DFT results

r²SCAN predicts that RaSiTeSe₂ (Pnma) has a crystal density of 5.73 g cm⁻³ and a cohesive energy per atom of 3.82 eV per atom.

r²SCAN predicts that the (011̄5) facet of Ba₂TiO₃(TeO₃) (R3) has a surface energy γ of 0.6 J m-2.